Computed values

When InGaPAs (P3m1) (at 4 GPa) is calculated with optB88-vdW, the calculated bandgap is 0.00 eV. When Mg2SbI (R3m) is calculated with PBE+D3(BJ), the CBM effective mass is 0.17 m_e. We ran DFT-PBE on Ti2N2O (Cmc2_1) (-2% uniaxial strain along [001]) and found that its CBM effective mass is 0.95 m_e. When MnFe2Co (P2/m) (+2% biaxial strain in the (001) plane) is calculated with MEAM (force field), the E_strained − E_unstrained is 8.515 meV/atom and the average in-plane stress (σ_xx + σ_yy)/2 (tensile > 0) is 5.686 GPa. When Ti5Mo2C3N4 (Imm2) (-1.5% biaxial strain in the (100) plane) is calculated with DFT-PBEsol (remark: doubtful: the average over energy may be far from the value at the Fermi level itself, and can even change the other way), the density of states N(E) averaged over approximately E_F ± 0.4 eV is 0.391 states/eV per atom. When FeYAsS (P4/nmm) (spins ferromagnetic) is calculated with WC (remark: doubtful: it includes the strain energy of another functional's geometry), the ΔH_f is -0.96 eV per atom. When AlB2-type calcium disilicide (P6/mmm) is calculated with DFT-PBE, the density of states N(E) averaged over approximately E_F ± 0.2 eV is 0.515 states/eV per atom and the avg. Fermi velocity v_F is 6.583 10⁵ m/s. When an atomically thin sheet of platinum disulfide is calculated with DFT-PBEsol, the lowest zone-center optical phonon frequency (negative if imaginary) is 300.3 1/cm. We ran GW (G₀W₀@PBE) on rock salt lead telluride (Fm-3m) and found that its calculated bandgap is 1.06 eV. In the lab, it shows a band gap of 0.3 eV (298 K). We ran DFT-HSE06 on a sheet of PbSb2Te4 and found that its calculated bandgap is 1.15 eV. When Zr4GeAlC2 (P-6m2) is calculated with SevenNet-0 (machine-learned potential), the C44 is 51.04 GPa. We ran HSE03 on an atomically thin sheet of BiSc3SeTe5 (remark: doubtful) and found that its ionization potential (IP) is 5.26 eV. When InAlSe3 (Cm) is calculated with vdW-DF-cx (remark: doubtful: it includes the strain energy of another functional's geometry), the ΔH_f is -0.68 eV per atom. We ran DFT-PBEsol on Y2ScInN4 (Cm) (remark: doubtful) and found that its ε_s is 56.8. When Rb3Ca2Cl7 (I4/mmm) (-2% biaxial strain in the (110) plane) is calculated with DFT-PBEsol, the strain perpendicular to the (110) plane is 1.816 %. We ran DFT (LDA) on Na3FeO4 (Pmn21) (+0.8% biaxial strain in the (001) plane) and found that its highest spin magnetic moment among all atomic sites is 1.921 μ_B, its E_strained − E_unstrained is 0.459 meV/atom and its average in-plane stress (σ_xx + σ_yy)/2 (tensile > 0) is 0.862 GPa. We ran PW91 on ScTaO4 (Cmc21) and found that its calculated direct gap E_g,dir is 3.406 eV. We ran r2SCAN+rVV10 on FeCo2Ni (C2/m) (+3% uniaxial strain along [010]) and found that its volume is 11.0 Å³ per atom. We ran SevenNet-l3i5 (machine-learned potential) on Cr2CoPb (Fm-3m) and found that its aggregate compressional wave velocity V_P is 4.022 km/s, its v_t (polycrystal) is 1.721 km/s and its elastic-constant Debye temperature T_D is 233.5 K. We ran DFT (LDA) on ScAl2Sb3 (P-6m2) and found that its density of states N(E) averaged over approximately E_F ± 0.2 eV is 0.472 states/eV per atom. When wurtzite gallium nitride (P6_3mc) is calculated with r2SCAN+SOC, the calculated direct gap E_g,dir is 2.113 eV. In experiments on GaN (P63mc), the band gap is 3.4 eV (bulk). We ran DFT-r2SCAN on CsCl-type CoSi (Pm-3m) and found that its C12 is 172.8 GPa, its C44 is 99.53 GPa, its highest spin magnetic moment among all atomic sites is 0.943 μ_B, its Poisson's ratio (Hill) is 0.326, its aggregate compressional wave velocity V_P is 6.981 km/s and its v_t (polycrystal) is 3.546 km/s. When In3PAsSb (P3m1) is calculated with DFT (LDA), the ΔH_f is -0.14 eV per atom. When Ga4AlAsPSb3 (Cm) (-1.5% uniaxial strain along [001]) is calculated with DFT-PBE, the volume is 26.4 Å³ per atom. We ran DFT-PBE on LN-type zinc metastannate and found that its structural energy difference relative to the Cm form is -136.6 meV/atom. When omega-titanium (+3% biaxial strain in the (10-10) plane, other dimensions held) is calculated with GFN1-xTB (tight binding), the lowest zone-center optical phonon frequency (negative if imaginary) is 31.05 1/cm. When Pt2Pd2GeV (Pmmm) is calculated with DFT-PBEsol, the ΔH_f is -0.22 eV per atom. We ran WC on GaBPAs (P3m1) and found that its density of states N(E) averaged over approximately E_F ± 0.2 eV is 0.081 states/eV per atom. We ran DFT-HSE06 on Ag2IBr (P4/mmm) and found that its calculated direct gap E_g,dir is 3.484 eV. We ran DFT-PBE on PbSiGe2 (P-4m2) (+1.5% shear strain between [100] and [001]) and found that its density of states N(E) averaged over approximately E_F ± 0.2 eV is 0.086 states/eV per atom. When zirconia (P4_2/nmc) is calculated with DFT (LDA), the ΔH_f is -3.88 eV per atom. Experiment gives ZrO2 (monoclinic, P21/c) a formation enthalpy of -259 kcal/mol, or -3.74 eV/atom (298 K). When CdZn4S4Te (R3m) (+1% biaxial strain in the (0001) plane) is calculated with DFT-PBE, the cell length a is 4.059 Å, the lattice parameter c is 49.26 Å, the ρ_calc is 4.463 g cm⁻³, the ⟨d_NN⟩ is 2.413 Å, the min. Zn–1NN distance is 2.346 Å and the longest Zn bond length in the first coordination shell is 2.661 Å.